compound; space group; system; functional; longest Ta–X distance (X = first-shell neighbor) [Å]; average strain perpendicular to the loading direction [%]
Ta2Nb2CN3; Cm; -3% uniaxial strain along [100]; r2SCAN meta-GGA; 2.237; 0.788